First-principles data

[DFT (r2SCAN)] TaC (space group Fm-3m), interstitial Li: net Bader charge of lithium = 0.75 e, μ(Li) = 0.0 μ_B, relaxation volume = 8.4 Å³, nearest Li–C separation = 1.91 Å, nearest Li–Ta separation = 2.19 Å
[DFT (r2SCAN)] ZrN (zirconium nitride) (space group Fm-3m), lithium hopping between interstitial positions: Q_B(Li, TS) from Bader charge analysis = 0.78 e, μ(Li) at the transition state = 0.0 μ_B, transition-state relaxation volume = 10.2 Å³, nearest lithium-nitrogen distance at the transition state = 1.73 Å, nearest lithium-zirconium distance at the transition state = 2.05 Å
[DFT (r2SCAN)] single interstitial Li atom in a-La2Si2O7, q = +1, cell-to-cell mean (remark: a learned potential made the glass): Bader charge of lithium (Li) at the beginning of the diffusion hop = 0.90 e, net spin moment at the initial site of the migration path = 0 μ_B, nearest-neighbor distance of Li in the initial state of migration = 1.88 Å, glass strain energy at the initial minimum of the migration path = 0.71 eV
[DFT (r2SCAN)] CoSi2 (cobalt disilicide) (space group Fm-3m), lithium hopping between interstitial positions: Q_B(Li, TS) from Bader charge analysis = 0.83 e, μ(Li) at the transition state = 0.0 μ_B, transition-state relaxation volume = 11.6 Å³, nearest lithium-silicon distance at the transition state = 2.39 Å, nearest lithium-cobalt distance at the transition state = 2.58 Å
[r2SCAN (VASP)] GaAs (gallium arsenide) (space group F-43m), Li interstitial at the (111) coherent twin boundary, rotation-type twin, total supercell charge +1: QTAIM charge of Li at the energetically most favorable site in the fault = 0.9 e, d_min(Li–As) at the minimum-energy site in the fault = 2.636 Å, Bader charge of Li far from the fault = 0.9 e, shortest Li–As bond length far from the fault = 2.497 Å
[DFT (r2SCAN)] one Li interstitial in carbon-doped oxide (SiCOH) with one in four bridges being CH2, q = +1, cell-to-cell mean (remark: the glass is a bond-switching model): Bader net charge q_B of Li at the top of the migration barrier = 0.93 e, total magnetic moment at the transition state of migration = 0 μ_B, nearest-neighbour distance of Li at the migration saddle point = 2.03 Å, strain energy of the glass at the transition state of migration = 0.53 eV
[DFT (r2SCAN)] single interstitial Li atom in a-Si4O5N2, q = +1, cell-to-cell mean (remark: a learned potential made the glass): Bader charge of lithium (Li) at the beginning of the diffusion hop = 0.93 e, net spin moment at the initial site of the migration path = 0 μ_B, nearest-neighbor distance of Li in the initial state of migration = 2.00 Å, glass strain energy at the initial minimum of the migration path = 0.43 eV
[DFT (r2SCAN)] NiAl (space group Pm-3m), Li migration by the vacancy mechanism, on Al's site, paired with a vacancy of Al: Q_B(Li, TS) from Bader charge analysis = 0.84 e, μ(Li) at the transition state = 0.0 μ_B, transition-state relaxation volume = -1.3 Å³, nearest lithium-nickel distance at the transition state = 2.48 Å, nearest lithium-aluminum distance at the transition state = 2.77 Å
[DFT (r2SCAN)] an extra Li atom in amorphous MgAl2O4, charge +1, mean over cells (remark: a learned potential made the glass): Bader charge of lithium (Li) at the beginning of the diffusion hop = 0.90 e, net spin moment at the initial site of the migration path = 0 μ_B, nearest-neighbor distance of Li in the initial state of migration = 1.94 Å, glass strain energy at the initial minimum of the migration path = 0.72 eV
[r2SCAN+rVV10] lone lithium adatom on suspended monolayer 1H-MoS2 with one oxygen dopant replacing an S atom of the upper face, initial adsorption site, atom arriving from below: Q_B(Li) = 0.91 e, closest Li–S distance = 2.38 Å, closest Li–Mo distance = 3.05 Å
[DFT (r2SCAN)] Cu (space group Fm-3m), Li migration by the vacancy mechanism, on Cu's site, paired with a vacancy of Cu: Q_B(Li, TS) from Bader charge analysis = 0.84 e, μ(Li) at the transition state = 0.0 μ_B, transition-state relaxation volume = -0.9 Å³, nearest lithium-copper distance at the transition state = 2.48 Å
[DFT (r2SCAN)] an extra Li atom in amorphous SnO2, charge +1, mean over cells (remark: a learned potential made the glass): Bader charge of lithium (Li) at the beginning of the diffusion hop = 0.90 e, net spin moment at the initial site of the migration path = 0 μ_B, nearest-neighbor distance of Li in the initial state of migration = 1.88 Å, glass strain energy at the initial minimum of the migration path = 0.51 eV
[DFT (r2SCAN)] single extra Li atom in B- and P-containing silicate glass (BPSG) with 3 B and 2 P per 14 Si, net charge +1, mean of per-cell minimum-energy sites (remark: the glass is a bond-switching model): Q_B(Li) = 0.93 e, total spin moment M_tot = 0 μ_B
[DFT (r2SCAN)] Mo (molybdenum) (space group Im-3m), Li replacing Mo at the peak of the γ-surface path for a 1/2[1-11] displacement on (110): Bader charge on Li at the site closest to the fault plane = 0.82 e, nearest-neighbor distance of Li on the site nearest the fault plane = 2.695 Å, Bader charge of Li far from the fault = 0.83 e, nearest-neighbor distance of Li far from the fault = 2.747 Å, relaxation volume Ω_rel in the bulk-like region distant from the fault = -2.8 Å³